Relaxed structures from a DFT study of these cases:
- HfI4 adsorbed on a full inhibitor layer of butylphosphonic acid (bound by BuPO3H2 → PC4H10O3* + ½ H2; 5.4 per nm²) on bare Cu(111)
- the reaction HfI4 → HfI3* + I* at a full inhibitor layer of butylphosphonic acid (bound by BuPO3H2 → PC4H10O3* + ½ H2; 5.4 per nm²) on bare Cu(111)
- the reaction [C4H9O3P]H* + HfI4 → [C4H9O3P]HfI3* + HI at a full inhibitor layer of butylphosphonic acid (bound by BuPO3H2 → PC4H10O3* + ½ H2; 5.4 per nm²) on bare Cu(111)
- HfI4 adsorbed on a full inhibitor layer of butylphosphonic acid (bound by BuPO3H2 → PC4H10O3* + ½ H2; 5.4 per nm²), less one molecule per cell, on bare Cu(111)
- the reaction [C4H10O3P]* + HfI4 → I* + [C4H10O3P]HfI3* at a full inhibitor layer of butylphosphonic acid (bound by BuPO3H2 → PC4H10O3* + ½ H2; 5.4 per nm²), less one molecule per cell, on bare Cu(111)
- the reaction HfI4 → HfI3* + I* at a full inhibitor layer of butylphosphonic acid (bound by BuPO3H2 → PC4H10O3* + ½ H2; 5.4 per nm²), less one molecule per cell, on bare Cu(111)

They can include metastable forms and reference structures, such as a clean host or a free molecule. Learned potentials proposed many of the starting structures, and made any amorphous part.

A slab (C28Cu108H70HfI4O21P7), relaxed in r2SCAN+rVV10 with the first 54 atoms held:
239
Lattice="13.0813 0 0 -6.5407 11.3288 0 0 0 32.5" pbc="T T F"
Cu 2.907 0 6
Cu 7.267 0 6
Cu 11.628 0 6
Cu 0.727 1.259 6
Cu 5.087 1.259 6
Cu 9.448 1.259 6
Cu -1.454 2.518 6
Cu 2.907 2.518 6
Cu 7.267 2.518 6
Cu 0.727 3.776 6
Cu 5.087 3.776 6
Cu 9.448 3.776 6
Cu -1.454 5.035 6
Cu 2.907 5.035 6
Cu 7.267 5.035 6
Cu -3.634 6.294 6
Cu 0.727 6.294 6
Cu 5.087 6.294 6
Cu -1.454 7.553 6
Cu 2.907 7.553 6
Cu 7.267 7.553 6
Cu -3.634 8.811 6
Cu 0.727 8.811 6
Cu 5.087 8.811 6
Cu -5.814 10.07 6
Cu -1.453 10.07 6
Cu 2.907 10.07 6
Cu 1.454 0 8.056
Cu 5.814 0 8.056
Cu 10.174 0 8.056
Cu -0.727 1.259 8.056
Cu 3.634 1.259 8.056
Cu 7.994 1.259 8.056
Cu 1.454 2.518 8.056
Cu 5.814 2.518 8.056
Cu 10.174 2.518 8.056
Cu -0.727 3.776 8.056
Cu 3.634 3.776 8.056
Cu 7.994 3.776 8.056
Cu -2.907 5.035 8.056
Cu 1.454 5.035 8.056
Cu 5.814 5.035 8.056
Cu -0.727 6.294 8.056
Cu 3.634 6.294 8.056
Cu 7.994 6.294 8.056
Cu -2.907 7.553 8.056
Cu 1.454 7.553 8.056
Cu 5.814 7.553 8.056
Cu -5.087 8.811 8.056
Cu -0.727 8.811 8.056
Cu 3.634 8.811 8.056
Cu -2.907 10.07 8.056
Cu 1.454 10.07 8.056
Cu 5.814 10.07 8.056
Cu 4.346 0.003 10.088
Cu 2.183 1.243 10.141
Cu 6.537 1.236 10.097
Cu 10.905 1.226 10.093
Cu 0.004 2.514 10.092
Cu 4.34 2.511 10.082
Cu 8.728 2.483 10.121
Cu 2.162 3.756 10.146
Cu 6.544 3.763 10.095
Cu 10.891 3.757 10.098
Cu 0.009 5.028 10.112
Cu 4.344 5.028 10.119
Cu 8.719 4.99 10.099
Cu -2.193 6.286 10.117
Cu 2.156 6.286 10.107
Cu 6.522 6.258 10.101
Cu -0.031 7.533 10.104
Cu 4.373 7.527 10.126
Cu 8.707 7.517 10.068
Cu -2.186 8.798 10.078
Cu 2.189 8.808 10.096
Cu 6.512 8.813 10.13
Cu -4.378 10.055 10.11
Cu -0.018 10.068 10.094
Cu 4.361 10.056 10.143
Cu 2.16 11.305 10.104
Cu 6.545 11.304 10.104
Cu 5.066 1.245 12.079
Cu 9.458 1.207 12.117
Cu 0.768 1.256 12.099
Cu 7.297 2.494 12.099
Cu 11.625 2.505 12.076
Cu 5.08 3.776 12.072
Cu -1.475 5.019 12.089
Cu 2.889 5.046 12.133
Cu 7.274 4.996 12.135
Cu 9.431 6.247 12.096
Cu 2.887 7.549 12.098
Cu 7.243 7.532 12.054
Cu -3.67 8.741 12.053
Cu 0.719 8.821 12.067
Cu -1.464 10.069 12.071
Cu 5.128 11.302 12.132
Cu 2.9 2.515 12.205
Cu 9.482 3.675 12.188
Cu 0.693 3.772 12.178
Cu 5.087 6.24 12.201
Cu 0.707 6.354 12.157
Cu -1.48 7.557 12.175
Cu 5.068 8.779 12.216
Cu 2.89 10.03 12.155
Cu 7.296 10 12.209
Cu -3.636 11.293 12.156
Cu 0.681 11.303 12.168
O 5.654 2.436 13.711
O 9.685 0.007 13.846
O -0.396 0.97 13.773
O 8.347 5.811 13.833
O -2.516 10.47 13.893
O 0.16 3.976 14.105
O 0.498 6.541 14.131
O -2.347 7.943 14.058
O 5.29 6.151 14.242
O 4.496 8.572 14.161
O 0.646 11.238 14.237
O 9.391 3.536 14.282
O -5.725 10.144 14.291
O 3.244 2.552 14.449
H 2.641 4.053 14.703
O 2.376 5.014 14.719
H -2.446 6.557 14.729
P 9.146 4.946 14.816
P 0.785 5.196 14.766
P -2.211 9.279 14.803
P 0.316 0.148 14.856
P 8.561 0.109 14.884
P 4.712 2.652 14.905
H -0.209 10.137 14.89
H 2.11 1.51 14.994
H 5.09 4.872 14.975
P 5.161 7.486 14.989
H 6.894 8.803 14.976
H 8.946 2.274 15.069
O -2.548 5.625 15.107
O -0.763 9.44 15.38
O 1.475 0.958 15.532
O 6.588 7.971 15.46
O 8.653 1.483 15.634
O 4.997 4.034 15.566
H 1.927 9.249 15.699
H 4.928 0.504 15.82
H 5.027 10.443 15.807
H -4.246 8.848 15.89
C 5.06 1.508 16.226
H 7.388 4.26 16.225
H 3.391 6.554 16.188
C -3.282 9.224 16.237
C 2.198 10.203 16.167
C 5.732 11.176 16.21
H 11.713 0.774 16.38
C 8.302 4.842 16.388
H 3.255 10.143 16.424
H 6.126 1.624 16.45
C 0.351 5.266 16.506
C 4.238 7.174 16.497
H -0.651 5.698 16.564
H -3.447 10.255 16.569
H -0.337 3.246 16.725
H 7.989 5.858 16.654
H 3.83 8.128 16.838
H 1.044 5.974 16.974
H -2.564 7.337 17.02
H 9.579 3.263 17.142
H 1.37 3.436 17.067
H 3.148 1.547 17.232
C 0.39 3.911 17.205
H 0.344 10.726 17.165
H 5.568 5.637 17.251
H 6.962 9.769 17.293
C -2.748 8.356 17.379
C 1.367 10.449 17.428
C 4.202 1.716 17.477
C 9.164 4.216 17.487
C 6.389 10.679 17.496
C 5.013 6.498 17.629
H 10.019 4.869 17.692
H 0.883 8.387 17.729
H -1.779 8.741 17.714
H 0.563 0.101 17.849
H 4.286 2.754 17.819
H 5.754 7.197 18.035
H 1.791 11.295 17.982
H 8.412 7.875 18.211
H -1.922 11.073 18.214
H 3.344 5.335 18.304
C 1.326 9.206 18.309
H 4.696 9.595 18.266
H 7.516 3.336 18.54
C 4.62 0.772 18.598
C -3.721 8.309 18.552
H 2.349 8.896 18.551
C 5.373 10.391 18.596
C 0.088 4.03 18.693
C 4.077 6.026 18.738
C 8.377 3.977 18.769
H -0.859 4.569 18.822
H 4.746 11.277 18.755
H 5.657 0.984 18.883
H -0.776 2.062 18.929
H -3.953 9.333 18.868
H 7.963 4.927 19.127
H 3.503 6.879 19.121
H 0.856 4.651 19.17
H 0.954 2.135 19.273
C 0.01 2.675 19.378
H -2.926 6.494 19.436
H -0.483 9.725 19.394
H 9.622 2.371 19.519
H 5.35 4.459 19.525
H 2.69 0.574 19.561
C 0.544 9.414 19.596
C -3.173 7.518 19.731
C 3.714 0.861 19.817
H 6.623 9.07 19.776
C 9.225 3.332 19.856
C 4.815 5.343 19.88
C 6.038 9.985 19.904
H 10.079 3.966 20.114
H -2.258 7.977 20.117
H 3.683 1.879 20.212
H 0.498 8.49 20.18
H 1.005 10.183 20.221
H 5.553 6.015 20.328
H 6.719 10.766 20.253
H -0.207 2.765 20.445
H 4.053 0.199 20.617
H -3.89 7.464 20.553
H 4.13 5.028 20.67
H 5.303 9.807 20.69
H 8.652 3.158 20.768
I -0.543 5.676 22.118
I 3.087 8.058 22.403
I -0.834 9.873 23.224
Hf 0.651 7.668 23.418
I 0.88 7.008 25.984

A slab (C28Cu108H70HfI4O21P7), relaxed in r2SCAN+rVV10 with the first 54 atoms held:
239
Lattice="13.0813 0 0 -6.5407 11.3288 0 0 0 32.5" pbc="T T F"
Cu 2.907 0 6
Cu 7.267 0 6
Cu 11.628 0 6
Cu 0.727 1.259 6
Cu 5.087 1.259 6
Cu 9.448 1.259 6
Cu -1.454 2.518 6
Cu 2.907 2.518 6
Cu 7.267 2.518 6
Cu 0.727 3.776 6
Cu 5.087 3.776 6
Cu 9.448 3.776 6
Cu -1.454 5.035 6
Cu 2.907 5.035 6
Cu 7.267 5.035 6
Cu -3.634 6.294 6
Cu 0.727 6.294 6
Cu 5.087 6.294 6
Cu -1.454 7.553 6
Cu 2.907 7.553 6
Cu 7.267 7.553 6
Cu -3.634 8.811 6
Cu 0.727 8.811 6
Cu 5.087 8.811 6
Cu -5.814 10.07 6
Cu -1.453 10.07 6
Cu 2.907 10.07 6
Cu 1.454 0 8.056
Cu 5.814 0 8.056
Cu 10.174 0 8.056
Cu -0.727 1.259 8.056
Cu 3.634 1.259 8.056
Cu 7.994 1.259 8.056
Cu 1.454 2.518 8.056
Cu 5.814 2.518 8.056
Cu 10.174 2.518 8.056
Cu -0.727 3.776 8.056
Cu 3.634 3.776 8.056
Cu 7.994 3.776 8.056
Cu -2.907 5.035 8.056
Cu 1.454 5.035 8.056
Cu 5.814 5.035 8.056
Cu -0.727 6.294 8.056
Cu 3.634 6.294 8.056
Cu 7.994 6.294 8.056
Cu -2.907 7.553 8.056
Cu 1.454 7.553 8.056
Cu 5.814 7.553 8.056
Cu -5.087 8.811 8.056
Cu -0.727 8.811 8.056
Cu 3.634 8.811 8.056
Cu -2.907 10.07 8.056
Cu 1.454 10.07 8.056
Cu 5.814 10.07 8.056
Cu 2.164 1.238 10.117
Cu 6.539 1.237 10.075
Cu 10.893 1.241 10.089
Cu -0.01 2.513 10.085
Cu 4.344 2.514 10.08
Cu 8.735 2.499 10.115
Cu 2.174 3.745 10.094
Cu 6.541 3.768 10.097
Cu 10.889 3.786 10.135
Cu 0.003 5.033 10.141
Cu 4.373 5.013 10.104
Cu 8.724 5.007 10.103
Cu 2.166 6.301 10.106
Cu 6.522 6.271 10.096
Cu -0.026 7.519 10.135
Cu 4.361 7.518 10.116
Cu 8.713 7.531 10.091
Cu -2.186 8.77 10.089
Cu 2.19 8.807 10.112
Cu 6.513 8.803 10.128
Cu -4.39 10.049 10.101
Cu -0.016 10.06 10.093
Cu 4.345 10.061 10.13
Cu -2.208 11.307 10.063
Cu 2.156 11.311 10.108
Cu 6.533 11.3 10.096
Cu -2.18 6.282 10.17
Cu 5.069 1.228 12.026
Cu 2.917 5.004 12.042
Cu 0.725 1.245 12.091
Cu 9.444 1.234 12.126
Cu 7.265 2.478 12.069
Cu 11.616 2.518 12.081
Cu 0.76 3.739 12.121
Cu 5.102 3.723 12.139
Cu 7.248 4.999 12.1
Cu 9.439 6.272 12.128
Cu 7.226 7.534 12.083
Cu 2.903 7.564 12.144
Cu -3.685 8.75 12.084
Cu 0.717 8.815 12.077
Cu -1.463 10.056 12.051
Cu -3.663 11.32 12.107
Cu 5.087 11.314 12.107
Cu 2.905 2.473 12.159
Cu 9.437 3.709 12.209
Cu -1.444 5.006 12.193
Cu 5.073 6.227 12.182
Cu 0.795 6.322 12.204
Cu 5.063 8.79 12.158
Cu 7.247 10.01 12.198
Cu 2.858 10.07 12.17
Cu 0.642 11.316 12.167
Cu -1.444 7.543 12.257
O -2.921 9.946 13.635
O -0.472 1.005 13.783
O 8.093 5.983 13.776
O 9.536 0.017 13.873
O 5.516 3.022 14.045
O 4.077 8.477 13.982
O 7.031 0.164 14.226
O 3.195 1.936 14.197
O -1.185 4.968 14.197
O 9.006 3.692 14.271
O 4.928 6.098 14.268
O 1.024 6.32 14.262
O -1.594 7.895 14.265
O 7.073 10.068 14.28
O 0.963 3.786 14.405
H 1.925 3.864 14.609
H 4.12 4.99 14.801
P 0.209 5.162 14.779
P -2.254 9.148 14.791
P 0.131 0.098 14.866
P 8.41 0.243 14.891
P 4.27 2.791 14.875
P 8.646 5.055 14.873
P 4.717 7.465 14.93
H 2.052 1.206 14.993
H -2.343 5.532 15.005
H 6.486 8.794 14.96
H -0.597 10.619 14.958
H 8.794 2.42 15.055
O 3.574 4.194 15.176
O -3.184 5.704 15.545
O 6.087 8.014 15.471
O -1.253 10.109 15.532
O 1.343 0.79 15.579
O 8.633 1.597 15.636
H -4.219 8.15 15.609
H 4.753 10.492 15.748
H 1.508 9.439 15.802
H 6.623 4.378 15.855
H 2.813 6.661 16.044
C -3.481 8.828 16.05
C 7.491 4.928 16.23
H -3.988 9.783 16.229
C 1.907 10.372 16.216
C 5.489 11.176 16.182
H 4.621 0.985 16.334
H 11.513 0.795 16.366
H 7.158 5.952 16.43
C 3.69 7.224 16.383
C 4.649 2.07 16.478
H 2.949 10.196 16.482
H -1.594 3.762 16.562
C 0.067 5.144 16.564
H 5.683 2.328 16.731
H 3.321 8.207 16.68
H -0.03 3.003 16.803
H -0.482 6.048 16.853
H 1.075 5.231 16.983
C -0.631 3.878 17.072
H -2.435 7.295 17.143
H 2.65 2.408 17.248
H 6.736 9.747 17.219
H 0.142 11.2 17.164
H 8.361 3.245 17.272
H 4.739 5.557 17.276
C -2.921 8.252 17.35
C 8.092 4.285 17.482
C 6.102 10.606 17.46
C 1.121 10.809 17.454
C 3.688 2.52 17.585
C 4.381 6.549 17.567
H 9.021 4.803 17.745
H 3.838 3.588 17.764
H 5.27 7.127 17.845
H -2.156 8.922 17.756
H 0.22 0.031 17.903
H 8.193 0.302 17.946
H 0.449 8.821 17.9
H 8.279 7.411 17.956
H 4.427 9.396 18.039
H -2.807 11.086 17.998
H 6.187 3.872 18.394
C -4.019 8.047 18.387
C 0.917 9.659 18.431
H 2.585 5.822 18.509
C 5.061 10.171 18.483
H 2.213 0.384 18.619
H 10.583 2.493 18.574
C -0.858 3.909 18.576
H -4.491 9.012 18.599
C 7.143 4.33 18.672
H 4.398 11.011 18.722
C 3.287 0.336 18.81
H -1.46 4.79 18.828
C 3.457 6.432 18.776
H 1.891 9.301 18.785
C 3.874 1.739 18.886
H -0.921 1.77 18.899
H 6.917 5.375 18.914
H 3.062 7.425 19.021
H 4.942 1.692 19.134
C 11.538 2.649 19.085
H 0.105 4.04 19.084
H -0.922 10.424 19.274
H -3.053 6.452 19.494
H 6.35 8.777 19.526
C 0.053 10.067 19.611
H 3.393 2.289 19.701
H 7.903 2.57 19.682
C -3.499 7.434 19.678
H -3.1 11.109 19.739
H 4.492 4.826 19.813
C 5.701 9.627 19.753
C 7.711 3.625 19.895
C 4.138 5.842 20.003
H -2.727 8.065 20.128
H 11.341 2.699 20.158
H 8.658 4.077 20.202
H 6.316 10.388 20.241
H 0.518 10.865 20.195
H 5.002 6.443 20.297
H -0.128 9.221 20.28
H 8.787 7.304 20.417
H 4.95 9.291 20.47
H 7.025 3.676 20.744
H 3.454 5.804 20.853
I 0.073 6.204 21.46
I 2.615 9.549 22.604
Hf 0.387 8.206 23.193
I -1.75 9.801 23.159
I 0.643 7.176 25.632

A slab (C28Cu108H70O21P7), relaxed in r2SCAN+rVV10 with the first 54 atoms held:
234
Lattice="13.0813 0 0 -6.5407 11.3288 0 0 0 27.5" pbc="T T F"
Cu 2.907 0 6
Cu 7.267 0 6
Cu 11.628 0 6
Cu 0.727 1.259 6
Cu 5.087 1.259 6
Cu 9.448 1.259 6
Cu -1.454 2.518 6
Cu 2.907 2.518 6
Cu 7.267 2.518 6
Cu 0.727 3.776 6
Cu 5.087 3.776 6
Cu 9.448 3.776 6
Cu -1.454 5.035 6
Cu 2.907 5.035 6
Cu 7.267 5.035 6
Cu -3.634 6.294 6
Cu 0.727 6.294 6
Cu 5.087 6.294 6
Cu -1.454 7.553 6
Cu 2.907 7.553 6
Cu 7.267 7.553 6
Cu -3.634 8.811 6
Cu 0.727 8.811 6
Cu 5.087 8.811 6
Cu -5.814 10.07 6
Cu -1.453 10.07 6
Cu 2.907 10.07 6
Cu 1.454 0 8.055
Cu 5.814 0 8.055
Cu 10.174 0 8.055
Cu -0.727 1.259 8.055
Cu 3.634 1.259 8.055
Cu 7.994 1.259 8.055
Cu 1.454 2.518 8.055
Cu 5.814 2.518 8.055
Cu 10.174 2.518 8.055
Cu -0.727 3.776 8.055
Cu 3.634 3.776 8.055
Cu 7.994 3.776 8.055
Cu -2.907 5.035 8.055
Cu 1.454 5.035 8.055
Cu 5.814 5.035 8.055
Cu -0.727 6.294 8.055
Cu 3.634 6.294 8.055
Cu 7.994 6.294 8.055
Cu -2.907 7.553 8.055
Cu 1.454 7.553 8.055
Cu 5.814 7.553 8.055
Cu -5.087 8.811 8.055
Cu -0.727 8.811 8.055
Cu 3.634 8.811 8.055
Cu -2.907 10.07 8.055
Cu 1.454 10.07 8.055
Cu 5.814 10.07 8.055
Cu 2.166 1.239 10.117
Cu 6.54 1.238 10.076
Cu 10.892 1.241 10.09
Cu -0.009 2.513 10.085
Cu 4.345 2.515 10.078
Cu 8.735 2.499 10.116
Cu 2.176 3.745 10.094
Cu 6.543 3.769 10.096
Cu 10.89 3.786 10.135
Cu 0.004 5.033 10.14
Cu 4.374 5.016 10.104
Cu 8.725 5.008 10.103
Cu 2.166 6.299 10.101
Cu 6.523 6.271 10.096
Cu -0.026 7.519 10.134
Cu 4.363 7.521 10.116
Cu 8.714 7.531 10.092
Cu -2.187 8.77 10.09
Cu 2.19 8.81 10.111
Cu 6.512 8.805 10.128
Cu -4.39 10.049 10.102
Cu -0.017 10.06 10.093
Cu 4.345 10.062 10.132
Cu -2.207 11.307 10.063
Cu 2.156 11.311 10.109
Cu 6.534 11.301 10.096
Cu -2.18 6.282 10.172
Cu 5.068 1.229 12.025
Cu 2.919 5.006 12.042
Cu 0.728 1.247 12.091
Cu 9.442 1.23 12.129
Cu 7.264 2.479 12.071
Cu 11.619 2.516 12.083
Cu 0.763 3.74 12.12
Cu 5.102 3.732 12.129
Cu 7.25 5.003 12.1
Cu 9.441 6.271 12.13
Cu 7.226 7.538 12.079
Cu 2.902 7.563 12.131
Cu -3.685 8.75 12.086
Cu 0.718 8.814 12.076
Cu -1.465 10.055 12.052
Cu -3.662 11.32 12.107
Cu 5.089 11.316 12.107
Cu 2.908 2.477 12.162
Cu 9.44 3.705 12.206
Cu -1.439 5.003 12.194
Cu 5.073 6.235 12.185
Cu 0.796 6.32 12.201
Cu 5.06 8.793 12.166
Cu 7.248 10.013 12.201
Cu 2.858 10.068 12.175
Cu 0.639 11.315 12.166
Cu -1.443 7.541 12.257
O -2.917 9.937 13.641
O -0.468 1.015 13.783
O 8.108 5.969 13.779
O 9.516 0.012 13.882
O 5.54 3.035 14.027
O 4.132 8.516 14.009
O 7.01 0.144 14.23
O 3.218 1.952 14.196
O -1.164 4.958 14.198
O 9.015 3.673 14.268
O 4.95 6.119 14.272
O 1.035 6.326 14.256
O -1.595 7.882 14.267
O 7.083 10.084 14.286
O 0.987 3.795 14.437
H 1.951 3.881 14.631
H 4.154 5.004 14.806
P 0.226 5.17 14.785
P -2.257 9.133 14.796
P 0.141 0.115 14.867
P 8.387 0.233 14.898
P 4.302 2.802 14.867
P 8.662 5.037 14.87
P 4.759 7.486 14.941
H 2.063 1.223 14.99
H -2.322 5.506 14.998
H 6.527 8.803 14.978
H -0.604 10.603 14.97
H 8.777 2.408 15.055
O 3.613 4.204 15.182
O -3.163 5.68 15.54
O 6.139 8.012 15.481
O -1.258 10.09 15.545
O 1.354 0.811 15.576
O 8.601 1.591 15.64
H -4.23 8.138 15.595
H 1.489 9.429 15.82
H 4.759 10.519 15.757
H 6.643 4.361 15.861
C -3.492 8.808 16.046
H 2.85 6.694 16.054
C 7.511 4.914 16.231
H -3.994 9.765 16.228
C 1.894 10.363 16.227
C 5.497 11.205 16.185
H 4.687 0.986 16.296
H 11.525 0.828 16.357
H 7.178 5.938 16.428
C 3.735 7.243 16.396
C 4.7 2.068 16.456
H 2.941 10.187 16.471
H -1.553 3.773 16.594
C 0.072 5.195 16.57
H 5.731 2.337 16.708
H 3.379 8.227 16.706
H -0.499 6.095 16.826
H 0.024 3.062 16.891
H 1.074 5.318 16.993
C -0.603 3.933 17.116
H -2.483 7.254 17.141
H 2.699 2.357 17.237
H 0.132 11.144 17.224
H 8.392 3.239 17.277
H 4.784 5.559 17.258
C -2.949 8.219 17.348
H 6.721 9.777 17.253
C 8.115 4.276 17.485
C 6.099 10.65 17.475
C 1.136 10.796 17.484
C 3.735 2.484 17.573
C 4.422 6.544 17.569
H 9.04 4.801 17.747
H 3.865 3.552 17.768
H -2.174 8.872 17.761
H 0.224 0.074 17.91
H 8.196 0.318 17.938
H 5.307 7.119 17.865
H 8.229 7.416 17.938
H 0.508 8.815 18.014
H -2.551 11.037 17.955
H 4.41 9.467 18.064
H 6.21 3.856 18.387
C -4.058 8.034 18.377
H 2.388 0.234 18.459
H 2.612 5.809 18.467
C 1.021 9.659 18.491
C 5.04 10.252 18.496
H 10.616 2.552 18.624
C -0.863 4.011 18.615
H -4.513 9.007 18.591
C 3.446 0.25 18.732
C 7.162 4.318 18.67
H 2.025 9.305 18.748
H 4.378 11.104 18.692
H -1.499 4.879 18.821
C 3.488 6.396 18.766
C 3.939 1.685 18.858
H 6.93 5.361 18.91
H -0.876 1.878 18.989
H 3.106 7.385 19.043
H 5.002 1.697 19.133
C -1.523 2.745 19.144
H 0.081 4.191 19.143
H -3.135 6.415 19.484
H -0.729 10.413 19.515
H 6.281 8.875 19.616
H 3.404 2.184 19.673
H 7.918 2.56 19.686
H 4.502 4.741 19.743
C -3.563 7.404 19.67
H -2.979 11.026 19.666
C 5.647 9.747 19.797
C 0.281 10.074 19.754
C 7.724 3.615 19.897
C 4.148 5.747 19.976
H -2.784 8.018 20.13
H 11.343 2.814 20.212
H 8.67 4.068 20.208
H 5.01 6.33 20.311
H 6.27 10.515 20.263
H 0.795 10.897 20.258
H 8.713 7.285 20.398
H 0.195 9.248 20.463
H 4.877 9.46 20.516
H 7.034 3.667 20.742
H 3.452 5.668 20.813
